First-principles data

rhombohedral KNaBr2 [R-3m] by r2SCAN+rVV10 => formation energy -1.88 eV/atom
orthorhombic CaMg4Au [Pmma] by r²SCAN => formation energy -0.34 eV/atom